With r²SCAN+rVV10, we obtain for a surface Al atom (bonded to 5 O, and to Cl of the adsorbate; 0.1 Å below the adsorbate-free surface's top heavy atom) beside reacted HCl (split into Cl (on Al) and H (on O)) on bare α-Al2O3(1-102) (coverage 0.82 per nm²) (remark: other products may be lower) a shortest bond length Al-O of 1.78 Å, a longest bond length Al-O of 2.19 Å and a bond length Al-Cl (to the adsorbate) of 2.23 Å.